First-principles data

r2SCAN+rVV10 predicts that a Cl atom (bonded to Si of the surface; one of 2 alike) of reacted ZrCl4 (split into Cl2Zr (on N and Si) and 2 × Cl (on Si)) on bare (10-10) face of beta-Si3N4 (adsorbed at a surface density of 0.76 × 10¹⁴ per cm²) (remark: other products may be lower) has a bond length Cl-Si (to the surface) of 2.04 Å and a height above the adsorbate-free surface's top heavy atom of 2.5 Å.

r2SCAN+rVV10 gives a Cl atom (bonded to Si; accepting an H bond from O; one of 2 alike) of intact adsorbed SiCl4 on AlN(0001) surface with 3/4 of the topmost Al atoms terminated by OH and the remaining 1/4 by H2O (adsorbed at a surface density of 1.00 × 10¹⁴ per cm²) (remark: the slab has an unscreened polarization field; the surface is metastable, as it has a lower form; partly dissociated, with a bond stretched by over 18%; a bond of the surface opens) a bond length Cl-Si of 2.10 Å, a hydrogen-bond length from H to its acceptor (accepted from O) of 2.22 Å and a height above the adsorbate-free surface's top heavy atom of 2.7 Å.